Calculated properties

[r2SCAN+rVV10] amorphous SiO2 with 4.1 OH/nm², band of the bend of CH bonded to two C and Hf (the 5th highest in wavenumber of 6 such; 2 modes per cell) at the reacting site before the step O-H* + (O)2Hf(C5H5)(NMe2)* → (O)3Hf(C5H5)* + HNMe2 (earlier: HfCp(NMe2)3 binds at O-H and loses NMe2 as HNMe2, then the grafted group loses NMe2 as HNMe2 to another O-H), in-plane cell area of 1.5 nm² (remark: not checked against measurements; one small patch, and a learned potential made the glass): out-of-plane IR intensity per cell = 0.0 km/mol